{"compound": "formation of Mo(C6H6)* and C6H6* from Mo(C6H6)2* on molybdenum (110) precovered with NH at an areal density of 4.6 × 10¹⁴ cm⁻²", "system": "1.75 nm² surface supercell", "method": "optB88-vdW//rev-vdW-DF2", "remark": "the same calculation in rev-vdW-DF2 missed its lab check on clean surfaces' barriers; the saddle is mainly another motion than the bond's breaking", "reaction barrier measured from the adsorbed reactant [eV]": 1.07}
{"compound": "the reaction RuO3(OH)* → RuO4* + H* on Ru(0001)", "method": "RPBE//rev-vdW-DF2", "reaction barrier measured from the adsorbed reactant [eV]": 0.97}